Computed values

## gas-phase insertion Ni(tmeda)Cl2 + SiCl2 → Ni(SiCl3)(tmeda)Cl, tmeda: tetramethylethylenediamine
PBE0-D3(BJ)//ωB97X-D3(BJ) results
remark: the same calculation in ωB97M-V missed its lab check on transition metals' reaction enthalpies; a ground state's spin is unsure
molar reaction enthalpy Δ_rH at T = 298 K: -155.6 kJ mol⁻¹

## gas-phase formation of Mo(OH)₃Cl₂ and HCl from Mo(OH)₂Cl₃ and H₂O by protonolysis
PBE0-D3(BJ)//ωB97X-D3(BJ) results
remark: the same calculation in ωB97M-V missed its lab check on transition metals' reaction enthalpies
molar reaction enthalpy Δ_rH at T = 298 K: 10.8 kJ mol⁻¹